Computed values

aqueous SiHF-Si on an edge of a ten-atom cage cut from silicon and capped with H, as on a (100) face, before any attack on the bond shown by the dash by ωB97M-V/SMD//B3LYP-D4 → Si-Si Wiberg bond order (bond to the leaving group) 0.96, intrinsic atomic orbital charge on the central Si 0.78 e, intrinsic atomic orbital charge on the leaving Si -0.01 e, HOMO energy -9.369 eV, LUMO energy (may be a diffuse state) 0.244 eV
second transition state in the aqueous oxidation of the Si-Si bond of SiF2-Si on an edge of a ten-atom cage cut from silicon and capped with H, as on a (100) face (a cluster model of silicon) by H2O2, 3 further explicit waters, etchant at 1 mol/L, multistep oxidation; at this point: Si-O forms, Si-Si breaks, O-O breaks and H transfer by ωB97M-V/SMD//B3LYP-D4 → Si-Si Wiberg bond order (bond to the leaving group) 0.67, intrinsic atomic orbital charge on the central Si 1.32 e, intrinsic atomic orbital charge on the leaving Si -0.05 e